Simulation summary

With r²SCAN+rVV10, we obtain for C22H29BO4 (P1) a distance to the next valence band of 0.56 eV.